First-principles data

Crystal  System  Method  Remark  Harmonic vibrational frequency [cm⁻¹]
bare Si(001) slab with the (2×1) reconstruction  gain peak (mostly the Si-H stretch of SiH bonded to Ge and two Si) in the infrared difference spectrum (after less before, reacting groups only, field normal to the surface, 20 cm-1 line width) of the step SiH2Cl2(g) → SiHCl2* + H* (at the two atoms of one dimer (bare Si and bare Ge)), cell covering 2.4 square nanometres  r²SCAN+rVV10  the product may have lower forms  2165
α-cristobalite SiO2(101) with 4.9 single silanols per nm²  band of the O-H stretch of OH bonded to Hf (the lower in wavenumber of 2 such; one mode per cell) at the reacting site after the step Hf-O-H* + SiH3(NiPr2) → Hf-O-SiH3* + HNiPr2 (earlier: HfCl4 binds at O-H and loses Cl as HCl, then H2O replaces the grafted group's Cl with OH, releasing HCl (three times)), 1.6 nm² cell  rev-vdW-DF2  such values missed their lab check in r2SCAN+rVV10; the product may have lower forms  3689